Calculated properties

LiCuSe (I4/mmm) by r2SCANh → magnetic moment 0.00 μB/atom
TiRhAs (Pnma) by DFT (r2SCAN) → density ρ 8.36 g/cm3, energy above the convex hull of competing phases 53 meV/atom, cohesive energy of the solid 5.29 eV/atom, density of states at the Fermi energy 0.14 per eV per atom
Fe(OH)3·H2O (Pc) by r2SCAN+U+rVV10 → magnetic moment 0.00 μB/atom
Cs4Ni3PtO8 (Amm2) by DFT (r2SCAN) (remark: the magnetic order is undecided) → site magnetic moment (max.) 0.64 μB, volume magnetization μ_0M 0.00 T, magnitude of the spin polarisation of the Fermi-level density of states 0.0 %, energy by which FM order is favored over the best competing order -0.5 meV per magnetic atom
K2MnN2H2 (Ibam) by DFT (r2SCAN) → ΔE_f -0.30 eV/atom
Cu3FePdO8 (R-3m) by DFT (r2SCAN) → density ρ 5.75 g/cm3, cohesive energy of the solid 3.88 eV/atom, density of states at the Fermi energy 0.454 per eV per atom
KMgTlSb2 (I-4m2) by HSEsol → calculated band-gap energy 0.00 eV
CsNiWBr6 (F-43m) by r2SCAN+rVV10 (remark: the magnetic order is undecided) → site magnetic moment (max.) 1.76 μB, volume magnetization μ_0M 0.00 T, energy by which FM order is favored over the best competing order 0.0 meV per magnetic atom